DFT results

PBEsol predicts that the (101) BeTa₂ surface (I4/mcm) (9.4 Å film) has a density of states within about 0.2 eV of the Fermi level of 0.802 states/eV per atom.
HSE06 predicts that GeSi5N8 (Pm) has a calculated widest gap near the Fermi level of 5.648 eV and a calculated gap between filled and empty levels of 5.648 eV.
PBE predicts that the (112̄0) NiCu surface (P6̄m2) (7.4 Å film) has a work function of 4.47 eV.
In the lab, SiO2 (amorphous) shows an electron affinity of 0.9 eV (300 K, approximate). PBE+D3(BJ) gives the (001) rutile-type SiO₂ surface (12.1 Å film) an electron affinity of 4.29 eV.